Calculated properties

pyroxene-type BiGaO3, substitutional Zr impurity at the Bi site (ZrBi), 1 in 8 by r²SCAN+D3(BJ) → substitution energy -4.32 eV
ScNi2Sb (space group Fm-3m, cubic), substitutional Si impurity at the Sb site (SiSb), 1 in 8 by revTPSS (remark: doubtful: it includes the strain energy of another functional's geometry) → substitution energy -0.35 eV
Mn2FeGe (space group P4/mmm, tetragonal), substitutional Cd impurity at the Mn site (CdMn), 1 in 16 by r²SCAN (remark: doubtful: it relaxed to a cell whose proportions differ from the given one's by over 8%) → substitution energy 1.56 eV
NaCa2AgBr6 (space group R3, rhombohedral), substitutional In impurity at the Ca site (InCa) (site 1 of 2), 1 in 6 by PBEsol → substitution energy 4.43 eV
Zr6AuBi2 (space group P31m, trigonal), substitutional Sc impurity at the Zr site (ScZr) (11-fold site), 1 in 18 by r²SCAN → substitution energy -0.18 eV
InGa3N2As2 (space group Pm, monoclinic), substitutional Se impurity at the As site (SeAs) (next to 3 Ga and 1 In), 1 in 8 by SevenNet-l3i5 (machine-learned potential) → substitution energy -0.53 eV
Pt3In2 (space group P6_3/mmc, hexagonal), substitutional Ru impurity at the In site (RuIn) (site 3 of 3), 1 in 16 by r²SCAN → substitution energy 2.86 eV
Ga6Al2N3As5 (space group P1, triclinic), substitutional O impurity at the N site (ON) (site 2 of 3), 1 in 6 by BLYP+D3 (remark: doubtful: it includes the strain energy of another functional's geometry) → substitution energy -2.05 eV
cubic BaFeO3 (space group Pm-3m, cubic), substitutional Cr impurity at the Fe site (CrFe), 1 in 7 by HSE06 (remark: doubtful: it includes the strain energy of another functional's geometry) → substitution energy -3.08 eV
Hf3ZrS2Se6 (space group P3m1, trigonal), substitutional N impurity at the S site (NS) (site 1 of 2), 1 in 8 by r²SCAN+D3(BJ) (remark: doubtful) → substitution energy 1.78 eV
Pt2Si (space group P31m, trigonal), substitutional Ir impurity at the Pt site (IrPt) (11-fold site), 1 in 18 by rev-vdW-DF2 (remark: doubtful: it includes the strain energy of another functional's geometry) → substitution energy 0.62 eV
In4NPAs2 (space group Pmm2, orthorhombic), substitutional Al impurity at the In site (AlIn) (next to 1 N), 1 in 16 by PET-OMat-S (machine-learned potential) → substitution energy -1.04 eV
Ba2Pt8As (space group Cm), La substituting for Ba, 1 in 6 by HSE06 → substitution energy -1.72 eV
CaZr2TeO8 (space group Cmmm, orthorhombic), substitutional Ba impurity at the Ca site (BaCa), 1 in 4 by PBEsol → substitution energy 2.22 eV
CaPd2Sb (space group Pnma, orthorhombic), substitutional La impurity at the Ca site (LaCa), 1 in 8 by HSE06 (remark: doubtful: it includes the strain energy of another functional's geometry) → substitution energy -0.74 eV
Sc3SiTe2 (space group C2/m, monoclinic), substitutional I impurity at the Te site (ITe) (site 2 of 3), 1 in 12 by r²SCAN → substitution energy 0.78 eV
C15 NbCr2, substitutional Cu impurity at the Cr site (CuCr), 1 in 16 by MS0 → substitution energy 0.18 eV
La2Zr2GeO9 (space group C2/m, monoclinic), substitutional N impurity at the O site (NO) (site 3 of 7), 1 in 18 by r²SCAN → substitution energy 4.96 eV
Sn4Ge2STe5 (space group P3m1, trigonal), substitutional Sb impurity at the Te site (SbTe) (site 5 of 5), 1 in 20 by HSE06 → substitution energy 0.57 eV
Nb3Ir (space group Pm-3n, cubic), substitutional Cu impurity at the Ir site (CuIr), 1 in 8 by HSE06 → substitution energy 2.83 eV
A15 Nb3Si, substitutional Sb impurity at the Si site (SbSi), 1 in 8 by LDA (remark: doubtful: it includes the strain energy of another functional's geometry) → substitution energy 0.36 eV
Au5Sb3 (space group Pmm2, orthorhombic), substitutional P impurity at the Sb site (PSb) (site 1 of 3), 1 in 12 by PET-MAD-S 1.6 (machine-learned potential) (remark: doubtful: it relaxed to a cell whose proportions differ from the given one's by over 8%) → substitution energy -0.10 eV
Sc6Al2N (space group Fm-3m), Ga substituting for Al, 1 in 8 by LDA (remark: doubtful: it includes the strain energy of another functional's geometry) → substitution energy -0.38 eV
Ti2MoC2Si (space group P6_3mc, hexagonal), substitutional Zr impurity at the Ti site (ZrTi) (3-fold site), 1 in 16 by r²SCAN → substitution energy 0.35 eV